First-principles data

r2SCAN+rVV10 gives Li2SrNpBr8 [P-1, triclinic] a cell volume per atom of 31.8 Å3/atom.
r2SCAN+U gives LiTl3V2Cl9 [C2/m] a mean V spin magnetic moment including the spin polarization it induces of 2.5 μ_B.
r2SCAN meta-GGA gives MnFeZnN [R3m, rhombohedral] an occupation n_3d per Mn atom of 5.5, a centre of gravity of the occupied Mn 3d states with respect to the Fermi energy of -3.33 eV, an occupation n_3d per Fe atom of 6.5, a centre of gravity of the occupied Fe 3d states with respect to the Fermi energy of -3.44 eV, an occupation n_3d per Zn atom of 10 and a centre of gravity of the occupied Zn 3d states with respect to the Fermi energy of -7.55 eV.
r2SCAN+U+rVV10 gives NaMo2O2Cl6 [C2/m] an occupation n_4d per Mo atom of 3.9, a centre of gravity of the occupied Mo 4d states with respect to the Fermi energy of -4.21 eV, an occupation n_2p per O atom of 4.7, a centre of gravity of the occupied O 2p states with respect to the Fermi energy of -4.63 eV, an occupation n_3p per Cl atom of 5.4 and a centre of gravity of the occupied Cl 3p states with respect to the Fermi energy of -2.87 eV.